According to r2SCAN meta-GGA, the (110) facet of quadruple perovskite YCu3Fe4O12 (No. 204) has a surface energy per unit area of 1.10 J m⁻².

At the r²SCAN+rVV10 level, BaMgNi (P21/m) shows a formation enthalpy of -0.04 eV/atom.

According to r2SCAN meta-GGA, Zr3TiO8 (I-42m) has a hole polaron level above the VBM of 1.48 eV, an EST(h⁺) of 0.44 eV and an O-centered hole polaron level depth of 1.48 eV.

At the HSEsol level, BaAs2S4 (No. 14) shows a calculated electronic band gap of 2.37 eV.

According to r2SCAN meta-GGA, Nb2B (No. 140) has an elongation ratio of the Wulff shape of 1, a degree of flatness of the equilibrium particle shape of 1.06, a Wulff area fraction of the main facet family of 39 %, a mean surface energy of the equilibrium morphology of 2.89 J m⁻², a ΔEf (5 nm particle) of -0.198 eV/atom and an ECS sphericity of 0.97.

According to r2SCAN meta-GGA, Li3Mg5GeSb3 (R3m) has a D_calc of 3.41 g cm⁻³, an E_compound − E_competing phases of 15 meV per atom and a cohesive energy Ec of 2.67 eV/atom.

According to HSE06 hybrid DFT, LiSnSe2 (No. 166) has a D_calc of 5.37 g cm⁻³ and an E_compound − E_competing phases of 94 meV per atom.

According to r2SCAN meta-GGA, Ni2MnGa (No. 139) has a maximum local moment m_max of 3.63 μB, a spontaneous magnetization of 1.14 T, an abs(P(EF)) of 1 % and an energy gain of the FM state over the most stable alternative spin configuration of 69 meV per magnetic atom. As measured, Ni2MnGa (Heusler, Fm-3m) has a saturation magnetisation of 0.603 T (290 K). As measured, Ni2MnGa (tetragonal martensite) has an ordered moment of 2.83 μB (for Mn, extrapolated to 0 K by fit, polarised neutron scattering).

At the r²SCAN, against HSE06's band edges level, interstitial Al in delta′-SrSiO3 (P21/c) shows a min(ET − EV, EC − ET) for the deepest defect level of 2.70 eV.

According to r2SCAN meta-GGA, the (211) facet of pyrochlore Lu2Mn2O7 has an E_vac − E_VBM of 5.32 eV.

According to the study of doping limits (r²SCAN, against HSE06's band edges), CuAu-I ordered InGaAs2 has an upper limit of the Fermi level under n-type doping, measured down from the CBM of -0.91 eV and a p-type pinning energy relative to the VBM of -0.66 eV.

According to HSE06 hybrid DFT, Ag2CdSiO4 (No. 82) has a HSE06 Fermi surface complexity factor for electrons of 1, a HSE06 electron effective mass along the lightest direction of 0.34 m0, a HSE06 conduction-band effective mass in the heavy-mass direction of 0.37 m0, an assured Fermi surface complexity factor for electrons from HSE06 of 1 and an assured DOS mass md* for electrons from HSE06 of 0.35 m0.

At the HSE06 hybrid DFT level, GeIr2O6 (No. 12) shows a calculated electronic band gap of 0.83 eV.

According to r²SCAN+rVV10, Zr4C2O (No. 12) has an atomic volume of 14.4 Å^3/atom.

At the r2SCAN meta-GGA level, HfZr4C5 (No. 139) shows a calculated electronic band gap of 0.00 eV.

According to DFT (PBEsol), PbSe2 (No. 140) has a total magnetic moment per atom of 0.00 μ_B/atom.

According to r²SCANh, Mg7CdZn4O12 (No. 156) has a formation enthalpy of -2.34 eV/atom.

According to r²SCAN, against HSE06's band edges, the Mg_{Sc} defect in zircon-type ScVO4 (No. 141) has a position of the defect's donor level below E_CBM of 3.26 eV, a defect acceptor level above the valence band edge of 0.90 eV, a min(ET − EV, EC − ET) for the deepest defect level of 0.90 eV, a peak emission energy Eem of the defect of 2.80 eV and a classical barrier for nonradiative carrier capture of 2.95 eV.

According to r²SCAN+rVV10, sulvanite-type Cu3VTe4 (P-43m) has a D_calc of 6.25 g cm⁻³, an E_compound − E_competing phases of -26 meV per atom and a cohesive energy Ec of 3.69 eV/atom.

At the r2SCAN meta-GGA level, Cs2LiVO4 (No. 36) shows a bulk modulus K of 33 GPa.

According to r2SCAN meta-GGA, Dy2Mn3Si5 (P4/mnc) (remark: 4f moments left out; the magnetic order is undecided) has a total magnetic moment per atom of 0.17 μ_B/atom.

According to HSE06 hybrid DFT, Bi3AsTe6 (R3m) has a calculated Eg^dir of 0.65 eV and a calculated SOC-corrected band gap of 0.07 eV.

According to r2SCAN meta-GGA, the (111) facet of ZrZn2Ga (No. 123) has a surface energy per unit area of 1.75 J m⁻².

At the r2SCAN meta-GGA level, the (11-2) facet of YHf5N4 (No. 12) shows a surface energy per unit area of 1.63 J m⁻².

At the r2SCAN meta-GGA level, AgZn2AlTe4 (I-42m) shows a modulus of rigidity of 21 GPa and an E-modulus of 56 GPa.

According to r2SCAN meta-GGA, Pd2InSe3 (No. 164) has a formation enthalpy of -0.46 eV/atom.

According to r²SCAN+U+rVV10, cubic SrF2 (Fm-3m) has a formation enthalpy of -4.26 eV/atom. As measured, it has a formation enthalpy of -1216.3 kJ/mol (298 K).

According to HSE06, as a correction to r²SCAN+rVV10, the (10-1) surface of Sr2Zn2As3 (C2/m) (remark: about 0.5 eV more on a face of like energy) has an ionization energy of the lowest-energy surface (HSE06) of 3.34 eV and a depth of the HSE06 conduction band minimum below the vacuum level of 2.65 eV.

At the r2SCAN meta-GGA level, the (210) surface of Ca6ThO8 (Fm-3m) shows a surface energy per unit area of 1.02 J m⁻².

At the r²SCAN+rVV10 level, Ba2Ga3Ge (No. 69) shows a formation enthalpy of -0.65 eV/atom.

At the r²SCAN+U level, the (111) facet of ZrV3O9 (No. 9) (remark: may be polar) shows a surface energy per unit area of 0.57 J m⁻².

According to r2SCAN meta-GGA, the (10-11) surface of TaNi6Al (P63/mmc) (no spin) has a surface energy per unit area of 2.71 J m⁻².